Formula	Space group	Case	Theory	Result
tetragonal Cr3B2	No. 127	(201) surface	the study of adsorption in HSE06 (starting from r²SCAN's structures)	adsorption energy E_ads of O at the HSE06 level -1.68 eV; adsorption energy E_ads of N at the HSE06 level -1.43 eV; ΔΔE_ads(N − O) from HSE06 hybrid DFT 0.245 eV
rhombohedral ZnAlAsSe	No. 160	(11-20) surface	the study of adsorption in HSE06 (starting from r²SCAN+rVV10's structures)	adsorption energy E_ads of O at the HSE06 level 0.25 eV
orthorhombic Nb13W3	No. 38	(010) surface	the study of adsorption in HSE06 (starting from r²SCAN's structures)	adsorption energy E_ads of O at the HSE06 level -2.51 eV
HgZn3Te4	Pmn21	(010) surface	the study of adsorption in HSE06 (starting from r²SCAN+rVV10's structures)	adsorption energy E_ads of O at the HSE06 level 2.14 eV; adsorption energy E_ads of S at the HSE06 level 0.67 eV; ΔΔE_ads(O − S) from HSE06 hybrid DFT 1.47 eV
trigonal Hf2MoC3	No. 164	(10-12) surface	the study of adsorption in HSE06 (starting from r²SCAN's structures)	adsorption energy E_ads of O at the HSE06 level -0.121 eV
trigonal Sc2Hf3N4	No. 164	(10-13) surface	the study of adsorption in HSE06 (starting from r²SCAN's structures)	adsorption energy E_ads of O at the HSE06 level -3.582 eV
ZrNb2C2	R-3m	(0001) surface	the study of adsorption in HSE06 (starting from r²SCAN's structures)	adsorption energy E_ads of O at the HSE06 level -2.282 eV
rhombohedral CaBi2Se4	No. 166	(0001) surface	the study of adsorption in HSE06 (starting from r²SCAN's structures)	adsorption energy E_ads of O at the HSE06 level 2.54 eV; adsorption energy E_ads of S at the HSE06 level 1.27 eV; ΔΔE_ads(O − S) from HSE06 hybrid DFT 1.27 eV
tetragonal MgCdGe2P4	No. 82	(100) surface	the study of adsorption in HSE06 (starting from r²SCAN's structures)	adsorption energy E_ads of O at the HSE06 level -0.16 eV; adsorption energy E_ads of S at the HSE06 level -1.14 eV; ΔΔE_ads(O − S) from HSE06 hybrid DFT 0.98 eV
hexagonal Hf2TiN	No. 194	(0001) surface	the study of adsorption in HSE06 (starting from r²SCAN's structures)	adsorption energy E_ads of O at the HSE06 level -4.209 eV
zinc-blende GaP	F-43m	(110) surface	the study of adsorption in HSE06 (starting from r²SCAN's structures)	adsorption energy E_ads of O at the HSE06 level 1.01 eV; adsorption energy E_ads of S at the HSE06 level 0.07 eV; ΔΔE_ads(O − S) from HSE06 hybrid DFT 0.94 eV
BaIrZn2	Cmcm	(010) surface	the study of adsorption in HSE06 (starting from r²SCAN's structures)	adsorption energy E_ads of O at the HSE06 level -0.76 eV; adsorption energy E_ads of C at the HSE06 level 3.34 eV; ΔΔE_ads(C − O) from HSE06 hybrid DFT 4.105 eV
ThW2Si2C	P4/mmm	(001) surface	the study of adsorption in HSE06 (starting from r²SCAN's structures)	adsorption energy E_ads of O at the HSE06 level -1.99 eV
TaV5C4	C2/m	(11-2) surface	the study of adsorption in HSE06 (starting from r²SCAN's structures)	adsorption energy E_ads of O at the HSE06 level -2.34 eV
tetragonal In2SnTe	No. 122	(110) surface	the study of adsorption in HSE06 (starting from r²SCAN+rVV10's structures)	adsorption energy E_ads of O at the HSE06 level 0.68 eV; adsorption energy E_ads of S at the HSE06 level -0.17 eV; ΔΔE_ads(O − S) from HSE06 hybrid DFT 0.85 eV
FeSi-type RuGe	-	(110) surface	the study of adsorption in HSE06 (starting from r²SCAN's structures)	adsorption energy E_ads of O at the HSE06 level 0.14 eV; adsorption energy E_ads of S at the HSE06 level -2.09 eV; ΔΔE_ads(O − S) from HSE06 hybrid DFT 2.23 eV
monoclinic Cu2ZnSiTeSe3	No. 8	(010) surface	the study of adsorption in HSE06 (starting from r²SCAN's structures)	adsorption energy E_ads of O at the HSE06 level 0.84 eV; adsorption energy E_ads of S at the HSE06 level 0.17 eV; ΔΔE_ads(O − S) from HSE06 hybrid DFT 0.67 eV
Cd3ZnTe4	I-42m	(102) surface	the study of adsorption in HSE06 (starting from r²SCAN+rVV10's structures)	adsorption energy E_ads of O at the HSE06 level 2.10 eV; adsorption energy E_ads of S at the HSE06 level 0.79 eV; ΔΔE_ads(O − S) from HSE06 hybrid DFT 1.31 eV